DFT results

r2SCAN meta-GGA predicts that CdCs4Ge2O7 (space group P-1, #2) has a ⟨V_Bader⟩(Cs) of 36.3 Å^3, a ⟨V_Bader⟩(Cd) of 21.7 Å^3, a ⟨V_Bader⟩(Ge) of 8.2 Å^3 and a ⟨V_Bader⟩(O) of 18.3 Å^3.
r2SCAN+rVV10 predicts that cesium yttrium zinc telluride (CsYZnTe3) (space group Cmcm, #63) has a ⟨V_Bader⟩(Cs) of 39.0 Å^3, a ⟨V_Bader⟩(Y) of 16.2 Å^3, a ⟨V_Bader⟩(Zn) of 16.5 Å^3 and a ⟨V_Bader⟩(Te) of 47.3 Å^3.
r2SCAN+U+rVV10 gives potassium silver manganese bromide (K2AgMnBr5) (space group Cmc21, #36) a ⟨V_Bader⟩(K) of 20.9 Å^3, a ⟨V_Bader⟩(Ag) of 21.6 Å^3, a ⟨V_Bader⟩(Mn) of 13.5 Å^3 and a ⟨V_Bader⟩(Br) of 36.8 Å^3.
r2SCAN meta-GGA gives lanthanum hafnium nitride (LaHf2N3) (space group P-3m1, #164) a ⟨V_Bader⟩(La) of 19.5 Å^3, a ⟨V_Bader⟩(Hf) of 11.0 Å^3 and a ⟨V_Bader⟩(N) of 13.0 Å^3.
r2SCAN meta-GGA predicts that epsilon-NbN (space group P63/mmc) has a ⟨V_Bader⟩(Nb) of 11.5 Å^3 and a ⟨V_Bader⟩(N) of 10.0 Å^3.
r2SCAN meta-GGA predicts that YScPd2Al4 intermetallic (space group Amm2, #38) has a ⟨V_Bader⟩(Y) of 15.4 Å^3, a ⟨V_Bader⟩(Sc) of 12.3 Å^3, a ⟨V_Bader⟩(Pd) of 31.1 Å^3 and a ⟨V_Bader⟩(Al) of 13.7 Å^3.
r2SCAN meta-GGA gives Ti3Pd2Al3 (space group Pmmm) a ⟨V_Bader⟩(Ti) of 11.6 Å^3, a ⟨V_Bader⟩(Pd) of 24.2 Å^3 and a ⟨V_Bader⟩(Al) of 13.4 Å^3.
r2SCAN meta-GGA predicts that V3Mo2Cr2 (space group C2/m) has a ⟨V_Bader⟩(V) of 11.9 Å^3, a ⟨V_Bader⟩(Mo) of 16.6 Å^3 and a ⟨V_Bader⟩(Cr) of 13.7 Å^3.
r2SCAN meta-GGA gives Ta2NbCo9 intermetallic (space group R-3m, #166) a ⟨V_Bader⟩(Ta) of 12.4 Å^3, a ⟨V_Bader⟩(Nb) of 12.2 Å^3 and a ⟨V_Bader⟩(Co) of 11.7 Å^3.
r2SCAN+rVV10 predicts that Rb5As2I2 (space group Cmce) has a ⟨V_Bader⟩(Rb) of 30.8 Å^3, a ⟨V_Bader⟩(As) of 47.3 Å^3 and a ⟨V_Bader⟩(I) of 59.3 Å^3.
r2SCAN meta-GGA gives Pt14CuGa intermetallic (space group Amm2, #38) a ⟨V_Bader⟩(Pt) of 15.7 Å^3, a ⟨V_Bader⟩(Cu) of 10.3 Å^3 and a ⟨V_Bader⟩(Ga) of 10.4 Å^3.
r2SCAN meta-GGA predicts that Y2ScCBi (space group P4/mmm, #123) has a ⟨V_Bader⟩(Y) of 16.9 Å^3, a ⟨V_Bader⟩(Sc) of 13.3 Å^3, a ⟨V_Bader⟩(C) of 19.6 Å^3 and a ⟨V_Bader⟩(Bi) of 44.5 Å^3.
r2SCAN meta-GGA gives silver niobium oxide (AgNb2O6) (space group P21/c, #14) a ⟨V_Bader⟩(Ag) of 14.8 Å^3, a ⟨V_Bader⟩(Nb) of 9.1 Å^3 and a ⟨V_Bader⟩(O) of 13.1 Å^3.
r2SCAN+rVV10 predicts that nickel manganese telluride (NiMn2Te3) (space group P21/m, #11) has a ⟨V_Bader⟩(Ni) of 12.8 Å^3, a ⟨V_Bader⟩(Mn) of 13.7 Å^3 and a ⟨V_Bader⟩(Te) of 35.7 Å^3.
r2SCAN meta-GGA predicts that PdAuAl (space group Cmcm) has a ⟨V_Bader⟩(Pd) of 19.0 Å^3, a ⟨V_Bader⟩(Au) of 21.3 Å^3 and a ⟨V_Bader⟩(Al) of 5.6 Å^3.
r2SCAN meta-GGA gives SrAlIO6 (space group P-31c) a ⟨V_Bader⟩(Sr) of 17.6 Å^3, a ⟨V_Bader⟩(Al) of 3.2 Å^3, a ⟨V_Bader⟩(I) of 8.4 Å^3 and a ⟨V_Bader⟩(O) of 15.0 Å^3.
r2SCAN meta-GGA gives BaXe5F22As2 (space group Fmmm, #69) a ⟨V_Bader⟩(Ba) of 23.1 Å^3, a ⟨V_Bader⟩(As) of 5.0 Å^3, a ⟨V_Bader⟩(Xe) of 33.8 Å^3 and a ⟨V_Bader⟩(F) of 15.4 Å^3.
r2SCAN meta-GGA gives Ca2PdPt3Ga4 (space group P-4m2) a ⟨V_Bader⟩(Ca) of 13.6 Å^3, a ⟨V_Bader⟩(Pd) of 20.4 Å^3, a ⟨V_Bader⟩(Pt) of 26.5 Å^3 and a ⟨V_Bader⟩(Ga) of 14.9 Å^3.
r2SCAN meta-GGA predicts that ScGeTe (space group P4/nmm, #129) has a ⟨V_Bader⟩(Sc) of 11.5 Å^3, a ⟨V_Bader⟩(Ge) of 22.6 Å^3 and a ⟨V_Bader⟩(Te) of 32.8 Å^3.
r2SCAN meta-GGA predicts that TiAgAuIn (space group I-4m2) has a ⟨V_Bader⟩(Ti) of 11.4 Å^3, a ⟨V_Bader⟩(Ag) of 19.5 Å^3, a ⟨V_Bader⟩(Au) of 23.7 Å^3 and a ⟨V_Bader⟩(In) of 17.7 Å^3.
r2SCAN+rVV10 gives rubidium scandium selenide (Rb2ScSe3) (space group Cmcm, #63) a ⟨V_Bader⟩(Rb) of 29.6 Å^3, a ⟨V_Bader⟩(Sc) of 11.5 Å^3 and a ⟨V_Bader⟩(Se) of 41.2 Å^3.
r2SCAN meta-GGA predicts that Ta2WRu5B2 (space group P4/mbm) has a ⟨V_Bader⟩(Ta) of 13.2 Å^3, a ⟨V_Bader⟩(W) of 14.0 Å^3, a ⟨V_Bader⟩(Ru) of 15.2 Å^3 and a ⟨V_Bader⟩(B) of 7.0 Å^3.
r2SCAN+rVV10 gives CsCmGeS4 (space group P212121, #19) a ⟨V_Bader⟩(Cs) of 38.5 Å^3, a mean Bader volume per curium atom of 19.6 Å^3, a ⟨V_Bader⟩(Ge) of 12.1 Å^3 and a ⟨V_Bader⟩(S) of 30.8 Å^3.
r2SCAN meta-GGA predicts that fcc elemental gadolinium has a ⟨V_Bader⟩(Gd) of 34.8 Å^3.